Calculated properties

Q: What does HSE give for substitutional K on the Ga site in beta-Ga2O3 (space group C2/m, No. 12) (charge +1, spin 3/2, on the Ga site with 4 O at a mean 1.84 Å, about C1 symmetry, nucleus: O with 3 Ga at 1.86 to 2.05 Å, 5.41 Å from the atom with the most spin) (remark: a lower, rearranged state exists)?
A: The ¹⁷O isotropic hyperfine coupling constant is -17.8 MHz, the ¹⁷O dipolar hyperfine coupling T (A∥ = a_iso + 2T) is -11.7 MHz, the nuclear quadrupole coupling constant of ¹⁷O is 2.02 MHz, the EFG asymmetry (V_xx − V_yy)/V_zz is 0.25, the Voronoi spin population of the atom is 0.204 electrons and the atomic s spin population ρ_s (PAW sphere) is 0.008 electrons.

Q: What does r2SCAN on HSE06 geometries give for La on Zr's site next to a vacancy of O in HfZrO4 (space group Pc) (polar orthorhombic phase, Hf and Zr in alternate (001) planes, charge 0, spin 1/2, on the O site with 1 Hf and 2 Zr at a mean 2.11 Å, about C1 symmetry, nucleus: O with 2 Zr at 2.13 to 2.27 Å and 2 Hf at 2.14 to 2.17 Å, 2.17 Å from the atom with the most spin) (remark: in a test radical the isotropic part was over 25% off the all-electron value)?
A: The ¹⁷O isotropic hyperfine coupling constant is -10.5 MHz and the ¹⁷O dipolar hyperfine coupling T (A∥ = a_iso + 2T) is -1.15 MHz.

Q: What does HSE give for substitutional Ir on the Zr site in monoclinic ZrO2 (space group P21/c, No. 14) (charge +1, spin 1, about C1 symmetry, nucleus: O with 1 Ir at 2.05 Å and 3 Zr at 2.22 to 2.52 Å, 2.05 Å from the atom with the most spin) (remark: the ground state is unsure)?
A: The ¹⁷O isotropic hyperfine coupling constant is -3.47 MHz, the ¹⁷O dipolar hyperfine coupling T (A∥ = a_iso + 2T) is -5.93 MHz, the nuclear quadrupole coupling constant of ¹⁷O is -5.00 MHz, the EFG asymmetry (V_xx − V_yy)/V_zz is 0.54, the Voronoi spin population of the atom is 0.065 electrons and the atomic s spin population ρ_s (PAW sphere) is 0.001 electrons.

Task: estimate the HSE result for substitutional Rh on the Hf site in monoclinic HfO2 (space group P21/c, No. 14) (charge +2, spin 3/2, about C1 symmetry, nucleus: O with 3 Hf at 2.05 to 2.12 Å, 5.18 Å from the atom with the most spin) (remark: a lower, rearranged state exists).
Answer: ¹⁷O isotropic hyperfine coupling constant -4.05 MHz, ¹⁷O dipolar hyperfine coupling T (A∥ = a_iso + 2T) -4.73 MHz, Voronoi spin population of the atom 0.083 electrons, atomic s spin population ρ_s (PAW sphere) 0.002 electrons and atomic p spin population ρ_p (PAW sphere) 0.074 electrons

Q: What does DD-PBE0 on HSE06 geometries give for a defect pair of substitutional F on the O site and substitutional Zr on the Al site in α-Al2O3 (space group R-3c, No. 167) (charge -1, spin 1/2, about C1 symmetry, nucleus: O with 3 Al at 1.81 to 1.98 Å and 1 Zr at 2.15 Å, 2.15 Å from the atom with the most spin)?
A: The ¹⁷O isotropic hyperfine coupling constant is -5.62 MHz, the ¹⁷O dipolar hyperfine coupling T (A∥ = a_iso + 2T) is -5.82 MHz, the nuclear quadrupole coupling constant of ¹⁷O is 2.89 MHz and the Voronoi spin population of the atom is 0.048 electrons.

Q: What does PBEsol on HSE06 geometries give for a defect pair of substitutional As on the Si site and substitutional Zr on the Si site in low quartz (SiO2) (charge 0, spin 1/2, about C1 symmetry, nucleus: O with 1 Si at 1.63 Å, 1 As at 1.86 Å and 1 Zr at 2.84 Å, 1.86 Å from the atom with the most spin) (remark: this charge is never the stable one)?
A: The ¹⁷O isotropic hyperfine coupling constant is -108 MHz, the ¹⁷O dipolar hyperfine coupling T (A∥ = a_iso + 2T) is -36.6 MHz, the nuclear quadrupole coupling constant of ¹⁷O is -5.34 MHz and the Voronoi spin population of the atom is 0.223 electrons.